DD-PBE0 on HSE06 geometries predicts that a complex of O substituting for N and Mn substituting for Ga in wurtzite GaN (charge 0, spin 5/2, about Cs symmetry, nucleus: Ga with 4 N at 1.91 to 1.97 Å, 3.19 Å from the atom with the most spin, mean of 2 alike) (remark: the isotropic part lacks core polarization) has an isotropic ⁶⁹Ga hyperfine coupling a of 10.0 MHz and an axial ⁶⁹Ga hyperfine coupling b (A∥ = a + 2b) of 0.69 MHz.